Q: What does DFT-r2SCAN give for hexagonal chromium gallium carbide (Cr2GaC) (P6_3/mmc)?
A: The net magnetization is 0.00 μ_B/atom.

Q: What does r2SCAN+rVV10 give for triclinic Zn3O2Te (P1)?
A: The net magnetization is 0.00 μ_B/atom.

Q: What does DFT-r2SCAN give for double perovskite Ca2ScSbO6?
A: The net magnetization is 0.00 μ_B/atom.

Q: What does DFT-r2SCAN give for monoclinic Sc3O4 (C2/m)?
A: The net magnetization is 0.00 μ_B/atom.